compound & symmetry & system & method & result \\
\hline
CsCN & R3m, no. 160 & - & PBEsol+D3 & volume 23.4 Å³ per atom \\
MnCuCo4Sn2 & P4/mmm & 1 + 1 superlattice & BLYP & density of states within about 0.4 eV of the Fermi level 1.020 states/eV per atom; spin polarisation near the Fermi level 2.63 %; largest spin moment on one atom 2.935 μB \\